Computed values

Compound & Symmetry & System & Method & Remark & Result \\
\hline
O-vacancy complex with 2 N in place of 2 neighboring O, near the interface between amorphous HfO2 and the amorphous SiO2 beneath it & - & depth in a-HfO2 = 1.2 Å, relative to interface 1 & TASK & one site in one model; a metastable level in HSE06; involves a charge at which two N have bonded as N2 or its anion; the defect moves or rebonds away from this site; a nearby site is lower; a lower state of another sort isn't counted; includes a wider rearrangement of the stack; an unsure charge correction; the same calculation in HSE06 missed its lab check & transition level above valence band of amorphous HfO2 (+5/+4) 1.95 eV \\
Al8SbAs7 & F-43m, no. 216 & P(i) center, ordered alloy & DD-RSH-CAM & - & distance from the P atom to its nearest neighbour, Al (charge +1) 2.24 Å; distance from the P atom to its nearest neighbour, As (charge 0) 2.25 Å; distance from the P atom to its nearest neighbour, Al (charge -1) 2.26 Å \\
W2C & P-31m, no. 162 & Be(C) center, most stable of the symmetry-inequivalent sites, chemical-potential limits from the pure elements or the onset of spontaneous vacancies, other compounds neglected & optB86b-vdW on r2SCAN geometries & not checked against measurements & solution energy (W-rich, Be from bulk Be) 1.49 eV; solution energy (C-rich, Be from bulk Be) 1.65 eV \\
amorphous In-Ga oxide (In:Ga = 3:1) & - & O atom (bonded to 3 In and 1 Ga; 3.44 Å from the defect) at an O vacancy (charge +2; the missing O was bonded to 3 In and 1 Ga; nearest metals In at 2.1 Å, Ga at 2.4 Å, In at 2.5 Å, In at 2.7 Å and Ga at 3.3 Å) & LAK on r2SCAN geometries & such values missed their lab check; a learned potential made the glass & quadrupole coupling C_Q of ¹⁷O 3.31 MHz \\
amorphous W2C with one W atom replaced by P & - & average over sites & RPBE on r2SCAN geometries & not checked against measurements; a learned potential made the glass; some hops end in hardly any well; only 2 sites gave a value; sites were chosen for an easy hop of the host's atom & barrier to hop into a neighbouring W vacancy 0.76 eV; activation energy of the vacancy hop relative to W's own (barrier difference less binding) 0.75 eV \\
P & Cmce, no. 64 & (001) cleavage, A17-type lattice (a < c < b), cut across a 0.76 Å gap between atomic planes & optB88-vdW on rescaled r2SCAN+rVV10 geometries & not checked against measurements & relaxed work of separation (both faces together, in the 1×1 cell) 1.782 J/m²; rigid work of separation (both faces together, unrelaxed) 1.914 J/m²; peak traction (in rigid separation, estimated at r2SCAN+rVV10's peak opening) 10.1 GPa \\
gas-phase reaction NbCl5 + PH3 → Nb(PH2)Cl4 + HCl & - & - & PW6B95-D3(BJ)//ωB97X-D3(BJ) & the same calculation in ωB97M-V missed its lab check on activation energies & activation enthalpy at 298 K (from separated reactants, singlet path) 78.4 kJ/mol \\
low quartz (SiO2) & - & Hf(Si)–Li(i) complex, charge 0, spin 1/2, about C2 symmetry, nucleus: O with 2 Si at 1.61 Å, 3.43 Å from the atom with the most spin, mean of 2 alike & PBEsol on HSE06 geometries & this charge is never the stable one & isotropic ¹⁷O hyperfine coupling a -31.2 MHz; axial ¹⁷O hyperfine coupling b (A∥ = a + 2b) -0.89 MHz; quadrupole coupling eQVzz/h of ¹⁷O -5.24 MHz; net spin on the atom (in its Voronoi cell) 0.036 electrons \\
amorphous Si3N4 with 4.3 F and 4.3 NH per nm² & - & surface Si atom (bonded to 4 N, and to N of the adsorbate; 1.5 Å below the adsorbate-free surface's top heavy atom) beside intact adsorbed aniline, coverage 0.86 per nm² & r2SCAN ΔSCF on r2SCAN+rVV10 geometries & its lab check passed, but had no case like this; one small patch, and a learned potential made the glass; the surface is metastable, as it has a lower form & core-level Si 2p3/2 binding energy (from the vacuum level of the adsorbate-free surface, calibrated to one measured line) 107.02 eV; core-level Si 2p3/2 binding-energy shift (relative to the substrate's own line) 0.00 eV; initial-state part of the Si 2p3/2 shift (relative to the substrate's own line) 0.06 eV; final-state (screening) part of the Si 2p3/2 shift (relative to the substrate's own line) -0.06 eV \\
α-GaN & - & P(N)–Ga(i) complex, charge +1, C1 symmetry, local vibrational mode: the 2nd highest of 4 found about its light atoms, in a phonon gap & RPBE at r2SCAN's lattice & its lab check passed, but had no case like this & harmonic wavenumber 417 cm-1 \\
W(NtBu)2(NMe2)2 adsorbed on fluorinated rutile SnO2(110), with 4.7 terminal F and 4.7 bridging F per nm² & - & molecularly adsorbed at 0.58 per nm² & r2SCAN+rVV10 & the gap nearly closes, so it's sensitive to the cell and method & net Bader charge on the adsorbate 1.76 e; vacuum level shift on adsorption -3.70 eV; magnitude of the adsorbate's Hirshfeld spin moment 1.95 μB \\
SiH2* → SiH* + H* on Ir(100) & - & - & r2SCAN+rVV10//rev-vdW-DF2 & the same calculation in rev-vdW-DF2 missed its lab check; no saddle was found on the path & energy of the proposed path's top above the adsorbed reactant 0.00 eV \\
hydroxylated monoclinic HfO2(001), with 7.6 bridging OH per nm² & - & B atom (in B2H6; bonded to 3 H, and to O of the surface) of reacted B2H6 (rearranged), coverage 0.95 per nm² & PBEsol ΔSCF on r2SCAN+rVV10 geometries & its lab check passed, but had no case like this; other products may be lower & core-level B 1s binding energy (from the vacuum level of the adsorbate-free surface, calibrated to one measured line) 195.08 eV \\
a-InGaZnO (In:Ga:Zn = 1:1:2) & - & O atom (bonded to 1 In, 1 Ga and 2 Zn; 2.56 Å from the defect) at an O vacancy with one H 4.3 Å away (charge -1; as H on metal; the missing O was bonded to 2 In and 2 Zn; the metals nearest to the vacant site are In at 1.7 Å, Zn at 1.9 Å, Zn at 2.0 Å, Zn at 2.6 Å and Zn at 3.3 Å) & DFT-r2SCAN & not checked against measurements; a learned potential made the glass; it may ionize in a larger cell; metals trap two of the electrons, and in HSE06 such forms are almost never as stable as charge +1; includes a lasting rearrangement of the glass; without the cell's charged background, about 0.2 eV higher per unit of positive charge; with the core hole its sign may differ & initial-state O 1s binding-energy shift (relative to its element's mean in the defect-free film) 0.03 eV; initial-state O 1s binding-energy shift (relative to the same atom without the defect) 0.60 eV \\
bixbyite In2O3 & Ia-3 & Te on O's site, net spin 1 μB at charge +1 and 0 μB at charge 0 & DD-r2SCAN & one charge is never the lowest (negative U); such barriers missed their lab check, and real ones can be far lower & classical capture barrier from the configuration-coordinate curves (electron capture at charge +1) 0.00 eV; Marcus capture barrier (electron capture at charge +1) 0.00 eV \\
rutile GeO2 (P42/mnm) with F on 2.08% of the O sites (1.5×10²¹ cm⁻³) & - & periodic array of neutral dopants, at the undoped r2SCAN lattice, no spin-orbit coupling & TASK on r2SCAN geometries & the same calculation in HSE06 missed its lab check & rise of the absorption edge (undoped host with as many electrons in rigid bands) 1.458 eV; optical effective mass (undoped host with as many electrons in rigid bands) 0.500 m_e; unscreened plasma energy (undoped host with as many electrons in rigid bands) 2.03 eV \\
wurtzite AlN & - & Hf(Al)–Ti(Al) complex, charge -1, spin 3/2, about C1 symmetry, nucleus: Al with 4 N at 1.85 to 1.92 Å, 2.93 Å from the atom with the most spin & PBEsol on HSE06 geometries & the ground state is unsure & quadrupole coupling eQVzz/h of ²⁷Al -3.76 MHz; net spin on the atom (in its Voronoi cell) 0.114 electrons \\
Ti2AlN & P63/mmc & MAX-phase structure, in tension along [10-10], other stresses relaxed & DFT-PBEsol & - & true tensile stress (at 15% tensile strain) 24.3 GPa; true tensile stress (at 17.5% tensile strain) 25.4 GPa; true tensile stress (at 20% tensile strain) 26.1 GPa; true tensile stress (at 22.5% tensile strain) 26.2 GPa; true tensile stress (at 25% tensile strain) 26.2 GPa; true tensile stress (at 27.5% tensile strain) 26.2 GPa \\
reaction of RhF6(g) with 3/2 Al(CH3)3(g) to form Rh(s), 3/4 Al(CH3)2F(g), 3/4 AlF3(g) and 3 CH3F(g) & - & - & r2SCAN+rVV10//rev-vdW-DF2 & this method missed its lab check, putting depositions too far uphill & electronic reaction energy -9.81 eV; reaction free energy with each gas at 1 bar (200 °C) -10.91 eV; reaction free energy with each gas at 1 bar (300 °C) -11.15 eV; reaction free energy with each gas at 1 bar (400 °C) -11.39 eV \\
rupture of the Si–N bond of SiF3-NHSiH3 (a molecular model of silicon nitride) by the HF2⁻ anion together with the NH4⁺ cation in water & - & associative route in 1 M pre-associated etchant with 3 extra explicit solvent waters & ωB97M-V/SMD//B3LYP-D4 & this method missed its lab check & electronic energy of the fourth transition state relative to the separated reactants (2 H transfers) -107.1 kJ/mol; electronic energy of the fourth intermediate relative to the separated reactants (adduct) -128.4 kJ/mol; electronic energy of the fifth transition state relative to the separated reactants (Si-N breaks) -87.4 kJ/mol \\
a shorted capacitor of polar (Pca21) Hf0.5Zr0.5O2 (001) between Au(110) electrodes & - & 8 cation planes thick, ordered alloy, fcc Au strained to fit the film, abrupt single-domain model, polarization counted from cubic fluorite & r2SCAN+rVV10 & not checked against measurements & mean out-of-plane polar cation-anion offset in the bulk 0.29 Å \\
Janus monolayer Sn2SeTe of SnS type with Sn–Se in the top sublayer and Sn–Te in the bottom sublayer & - & zigzag-polarized form, at the polar phase's lattice & DFT-r2SCAN & not checked against measurements & energy relative to the polar form 118.81 meV per 4-atom cell \\
the product complex of the gas-phase protolysis Nb(CH3O)5 + HCl → Nb(CH3O)4Cl + CH3OH & - & singlet & ωB97X-D3(BJ) & - & H-O distance (bond that the reaction forms) 0.97 Å; H-O Mayer bond order (bond that the reaction forms) 0.91 \\
Ge3N4 & P6_3/m, no. 176 & β-Si3N4-type phase, (0001)[-12-10] slip system, shear with all other strains free to relax & DFT-r2SCAN & - & true shear stress (at 1.4% shear strain) 0.98 GPa; true shear stress (at 3.5% shear strain) 2.49 GPa; true shear stress (at 7% shear strain) 4.89 GPa; true shear stress (at 10.5% shear strain) 7.24 GPa; true shear stress (at 14% shear strain) 9.52 GPa; true shear stress (at 17.5% shear strain) 11.7 GPa \\
beta-Ga2O3 & C2/m & Zn on Ga's site next to interstitial Li, charge +1, spin 1/2, on the Ga site with 4 O at a mean 1.84 Å, about C1 symmetry, nucleus: Ga with 4 O at 1.82 to 1.89 Å, 3.24 Å from the atom with the most spin & DD-PBE0 on HSE06 geometries & - & quadrupole coupling eQVzz/h of ⁶⁹Ga 24.8 MHz; net spin on the atom (in its Voronoi cell) -0.003 electrons \\
perovskite SrHfO3 with 1 Zn for Hf and 1 O vacancy in 8 formula units & - & lowest arrangement found, stress-free, space group P1, pseudocubic axes a ≤ b ≤ c & r2SCAN+rVV10 & not checked against measurements; includes local shifts around the defects & mean polar displacement of Hf along a 0.036 Å; mean polar displacement of Hf along b 0.012 Å; mean polar displacement of Hf along c 0.006 Å; ionic polarization from formal charges 4.7 μC/cm² \\
interstitial-type In defect near the boundary of non-crystalline HfO2 on non-crystalline InGaZn4O7 & - & 6.0 Å into the amorphous HfO2 from interface 1, bonded to 6 O at charge +3, bonded to 1 Hf + 3 O at charge +1, Fermi level at the VBM of amorphous InGaZn4O7, against tetragonal In & DFT-HSE06 & one site in one model; a hybrid's energy for a metal is a doubtful reference; not checked against measurements & formation energy (charge +3) -7.68 eV; formation energy (charge +1) -0.34 eV \\
an adlayer of NH2 on Al/Ru-terminated RuAl(110) & - & 1.01 nm² cell & optB88-vdW//rev-vdW-DF2 & not checked against measurements & mean formation energy per adsorbate (13.8 per nm², against NH3(g) and H2(g)) -0.14 eV \\
Si-N bond-breaking reaction in wet etching of silicon nitride by aqueous F⁻ (cluster model SiF3-NHSiH3) & - & 4 additional explicit water molecules, 1 M etchant, associative pathway, not the lowest path found & ωB97M-V/C-PCM//B3LYP-D4 & this method missed its lab check; ωB97M-V's Si-N barriers are far below those from measured etch rates & Gibbs energy barrier at 25 °C (largest rise from the reactants or any minimum reached first) 45.7 kJ/mol \\
molybdenite (MoS2) & P6_3/mmc, no. 194 & N(S)–V(S) complex, 2H polytype, at the measured lattice, charge -1, C3v symmetry, local vibrational mode: the highest of 2, 2-fold degenerate & DFT-HSE06 & - & harmonic wavenumber 653 cm-1 \\
gaseous NbMe3 & - & name: trimethylniobium & binary-encounter-Bethe (BEB) theory on G0W0 levels//ωB97X-D3(BJ) & not checked against measurements & electron-impact ionization rate coefficient (Maxwellian electrons, kT = 2 eV) 1.2e-15 m³/s; electron-impact ionization rate coefficient (Maxwellian electrons, kT = 3 eV) 6.6e-15 m³/s; electron-impact ionization rate coefficient (Maxwellian electrons, kT = 5 eV) 3.3e-14 m³/s; electron-impact ionization rate coefficient (Maxwellian electrons, kT = 10 eV) 1.4e-13 m³/s \\
a free-standing (-111) film of 6 cation layers cut from monoclinic (P21/c) ZrO2 & - & bare, doped with 1 Ba for Zr and 1 O vacancy per 44 Å² cell, dopants in the middle layers & r2SCAN+rVV10 & not checked against measurements & mean change on doping in the bond vectors of cation layer 1 (counted from the surface, mean of both faces) 0.03 Å; mean change on doping in the bond vectors of cation layer 2 (counted from the surface, mean of both faces) 0.07 Å; mean change on doping in the bond vectors of cation layer 3 (counted from the surface, mean of both faces) 0.37 Å \\